PBE+D3(BJ) predicts that Ta_W (site 4 of 4) in trigonal W4S5Te3 (space group P3m1) (1/12 substitution) has an a-axis lattice constant of 3.276 Å, a unit cell dimension c of 25.34 Å, an average bond length at the dopant site (6 nearest neighbors) of 2.462 Å and an atomic volume change ΔΩ/Ω0 of -0.064 %. DFT (LDA) gives Mn_Zn (site 3 of 3) in monoclinic magnesium zinc oxide (Mg2Zn3O5) (space group Cm) (1/9 substitution) an a-axis lattice constant of 10.56 Å, a lattice constant b of 3.206 Å, a unit cell dimension c of 7.820 Å, an average bond length at the dopant site (4 nearest neighbors) of 1.993 Å and an atomic volume change ΔΩ/Ω0 of 0.542 %. rev-vdW-DF2 gives Br_Se in trigonal WMoSeTe3 (space group P3m1) (1/4 substitution) an a-axis lattice constant of 3.487 Å, a unit cell dimension c of 13.84 Å, an average bond length at the dopant site (3 nearest neighbors) of 2.658 Å and an atomic volume change ΔΩ/Ω0 of 0.777 %. DFT-PBE predicts that N_O (next to 1 Ti) in tetragonal barium lead titanium oxide (BaPbTi2O6) (space group I4mm) (1/18 substitution) has an a-axis lattice constant of 5.513 Å, a unit cell dimension c of 9.221 Å, a mean shortest interatomic distance from the doping site of 1.848 Å and an atomic volume change ΔΩ/Ω0 of -0.316 %. DFT-PBEsol gives Cd_In (next to 1 As and 3 Sb) in CuPt-ordered In2AsSb (space group R3m) (1/14 substitution) an a-axis lattice constant of 4.431 Å, a unit cell dimension c of 22.05 Å, an average bond length at the dopant site (4 nearest neighbors) of 2.712 Å and an atomic volume change ΔΩ/Ω0 of -0.538 %. DFT-PBE predicts that H_O (site 6 of 6) in monoclinic tantalum niobium oxide (TaNbO5) (space group P2/m) (10% H doping) has an a-axis lattice constant of 5.842 Å, a lattice constant b of 3.595 Å, a unit cell dimension c of 11.71 Å, an average bond length at the dopant site (2 nearest neighbors) of 1.929 Å and an atomic volume change ΔΩ/Ω0 of -1.564 %. DFT-PBE predicts that C15 TaCo2 (space group Fd-3m) has an a-axis lattice constant of 6.725 Å. In experiments on TaCo2 (Fd-3m), a = 6.72 Å (β, C15 Cu2Mg type, high-temperature phase). DFT-PBEsol predicts that O_N in cubic tetramanganese nitride (space group Pm-3m) (25% O doping) (remark: doubtful) has an a-axis lattice constant of 3.689 Å, an average bond length at the dopant site (6 nearest neighbors) of 1.857 Å and an atomic volume change ΔΩ/Ω0 of 0.287 %. DFT-PBEsol predicts that tetragonal tungsten molybdenum oxide (WMoO6) (space group P4mm) has an a-axis lattice constant of 5.289 Å and a unit cell dimension c of 3.985 Å. r2SCAN+rVV10 predicts that S_Se (6-fold site) in rhombohedral GeSb2Se2Te2 (space group R3m) (1/8 substitution) has an a-axis lattice constant of 4.117 Å, an average bond length at the dopant site (6 nearest neighbors) of 2.971 Å and an atomic volume change ΔΩ/Ω0 of -0.565 %. DFT-r2SCAN gives face-centered cubic cobalt an a-axis lattice constant of 3.511 Å. As measured, it has a = 3.544 Å (fcc, high-temperature phase). DFT-PBEsol gives B2 NiAl (space group Pm-3m) an a-axis lattice constant of 2.863 Å, a density ρ of 6.063 g cm⁻³, an avg. NN distance rNN of 2.479 Å and a smallest interatomic separation of 2.479 Å. In experiments on it, a = 2.887 Å (B2) and the density is 5.9 g/cm³ (298 K).